Calculations on a freestanding sheet of SnHg2Br6 with DFT (PBE) yield an average distance from each atom to its closest neighbor of 2.874 Å, a vertical distance between the top and bottom atoms of 3.287 Å, an a-axis lattice constant of 4.220 Å, a cell length b of 21.99 Å and an average of the 6 shortest interatomic distances from the Hg site of 2.880 Å.

Calculations on CoFeB2 (space group No. 31) (+3.6% shear strain between [001] and [100]) with DFT (PBE) yield an average distance from each atom to its closest neighbor of 1.945 Å, a d_min(Co–first shell) of 2.076 Å and a longest Co bond length in the first coordination shell of 2.138 Å.

Calculations on a freestanding sheet of Sb2S3 (+1.2% uniaxial strain along a shortest lattice vector) with DFT (PBEsol) yield an average distance from each atom to its closest neighbor of 2.692 Å, a vertical distance between the top and bottom atoms of 6.440 Å, a d_min(S–first shell) of 2.647 Å, a longest S bond length in the first coordination shell of 2.871 Å and a resulting in-plane strain in the transverse direction of -0.351 %.

Calculations on TiSiO4 (space group Cmmm) (on the lattice of HfSiO4) with DFT (PBE) yield an average distance from each atom to its closest neighbor of 1.899 Å and an average of the 6 shortest interatomic distances from the Ti site of 2.022 Å.

With DFT (PBE), we obtain for a sheet of Sb2Te3 (-0.8% uniaxial strain along a shortest lattice vector) an average distance from each atom to its closest neighbor of 3.048 Å, a vertical distance between the top and bottom atoms of 7.432 Å, a d_min(Te–first shell) of 3.013 Å, a longest Te bond length in the first coordination shell of 3.190 Å and a resulting in-plane strain in the transverse direction of 0.192 %.

Calculations on LuYCu6 (space group R-3m) (on the lattice of LuYAg6) with DFT (PBEsol) yield an average distance from each atom to its closest neighbor of 2.789 Å and an average first-shell bond length around the Cu site of 3.002 Å.

Calculations on Ti5HfN6 (space group No. 10) (-3.6% biaxial strain in the (001) plane, other dimensions held) with DFT (PBEsol) yield an average distance from each atom to its closest neighbor of 2.055 Å, a d_min(Hf–first shell) of 2.127 Å and a longest Hf bond length in the first coordination shell of 2.135 Å.

With DFT (PBEsol), we obtain for GaAl3N4 (space group P-43m) (+5.4% shear strain between [001] and [110]) an average distance from each atom to its closest neighbor of 1.886 Å, a d_min(N–first shell) of 1.875 Å and a longest N bond length in the first coordination shell of 1.970 Å.